DFT results

Be3CdZn2Te6 (space group P3m1, no. 156) by OFR2 → calculated smallest direct gap 1.616 eV
RuO4 (space group I-42m, no. 121), pressure: 3 GPa by HSE06+D3 → calculated smallest direct gap 3.704 eV
Mg2Zn5S7 (space group R3m), on the lattice of Mg2Cd5S7 by PBEsol+D3(BJ) → calculated smallest direct gap 1.752 eV
Mg2BN2Br (space group C2/c) by SCAN+rVV10 → calculated smallest direct gap 4.403 eV